Computed values

Compound & Symmetry & Method & Volume [Å³/atom] \\
\hline
VPd2Cu & Cmmm & DFT (PBEsol) & 13.3 \\
RbAgBr3 & I4/m & DFT (PBEsol) & 30.0 \\